Calculations on an In atom (bonded to 5 O; 3.64 Å from the defect) at an O vacancy (charge +2; the missing O was bonded to 2 In and 1 Zn; nearest metals Zn at 2.3 Å, In at 2.3 Å, In at 2.5 Å, Zn at 3.0 Å and Zn at 3.1 Å) in amorphous In-Zn oxide (In:Zn = 5:1) with DFT (r2SCAN) (remark: such values missed their lab check, which had only other elements; a learned potential made the glass; the sign means little, as η is near 1) yield a nuclear quadrupole interaction constant C_Q(¹¹⁵In) of 151 MHz and a quadrupolar asymmetry of 0.94.